First-principles data

Q: What does r²SCAN give for a S-on-Se substitution (S_Se) (site 4 of 8) in cadmium mercury zinc selenide (Cd4HgZn3Se8) (P3m1, No. 156) (substituted fraction x = 1/24)?
A: The ΔE_sub is -0.22 eV.

Task: estimate the LDA result for ZIS (ZnIn2S4) (P-42m, No. 111).
Answer: calculated VBM–CBM gap 1.43 eV
Experiment gives ZnIn2S4 (phase not stated) a band gap of 2.4 eV.

Q: What does MACE-MPA-0 (machine-learned potential) give for the Co-Cu compound Co3Cu (R-3m, No. 166)?
A: The incompressibility is 188 GPa.

Q: What does HSE06 give for a neutral Y self-interstitial (Y_i) in Y4Sb3S (Cmmm, No. 65) (simulation box of 32 atoms)?
A: The DOS near E_F (about ±0.4 eV) is 0.296 states/eV per atom.

Q: What does PET-OMAD-S (machine-learned potential) give for hafnium aluminum gallium sulfide (Hf8Al3GaS2) (P1, No. 1) (remark: doubtful: it relaxed to a cell whose proportions differ from the given one's by over 8%)?
A: The polycrystalline transverse sound velocity is 2.343 km s⁻¹ and the Debye temperature Θ_D from the average sound velocity is 293.3 K.

Q: What does PBEsol give for a Ni-on-Si substitution (Ni_Si) in Mn5Si3-type Y5Si3 (substituted fraction x = 1/12)?
A: The DOS near E_F (about ±0.4 eV) is 0.764 states/eV per atom.

Task: estimate the HSE06 result for a neutral Te-on-Cd antisite defect (Te_Cd) (site 2 of 3) in PbCdSeTe (P1, No. 1) (simulation box of 36 atoms).
Answer: calculated max. energy gap near E_F 0.758 eV and calculated E_LUMO − E_HOMO 0.758 eV

Q: What does HISS give for the (100) surface of Ca2MgSe3 (Immm) (6.1 Å film)?
A: The ionization potential is 4.82 eV.

Q: What does vdW-DF give for a neutral N-site vacancy (V_N) (next to 4 In) in indium gallium nitride (In5GaN6) (P2, No. 3) (simulation box of 24 atoms)?
A: The calculated max. energy gap near E_F is 0.979 eV and the calculated E_LUMO − E_HOMO is 0.000 eV.

Q: What does optB88-vdW give for Rh substituting for Co in CoPt3 (Pm-3m) (1 in 8) (remark: doubtful: it includes the strain energy of another functional's geometry)?
A: The ΔE_sub is 0.16 eV.

Task: estimate the r²SCAN result for the (001) surface of KHgS (C2/m) (14.2 Å film).
Answer: γ_surf 0.20 J/m²

Task: estimate the MACE-MPA-0 (machine-learned potential) result for a S-on-O substitution (S_O) (site 4 of 4) in beta-lithium orthotantalate (C2/c, No. 15) (substituted fraction x = 1/16).
Answer: ΔE_sub 4.20 eV